Calculated properties

amorphous SiO₂ surface with 1.4 free OH/nm², etch step (*O)3Si(OH) + HF(g) → (*O)2SiF(OH) + *OH (HF breaking the Si-O back bond), at the Si that starts bonded to O at 1.62, O at 1.63, O at 1.65 and O at 1.66 Å, whose 1.66 Å bond breaks, 1.45 nm² cell / transition-state theory on r2SCAN+rVV10 (remark: this method missed its lab check on barriers; one patch of a glass that a learned potential made; one site of one small amorphous model; the surface is metastable, as it has a lower form) / log10 of the rate constant of crossing the barrier in s⁻¹ (from the adsorbed state, 25 °C) 0.4 / log10 of the rate constant of crossing the barrier in s⁻¹ (from the adsorbed state, 250 °C) 5.2 / log10 of the rate constant of crossing the barrier in s⁻¹ (from the adsorbed state, 600 °C) 7.8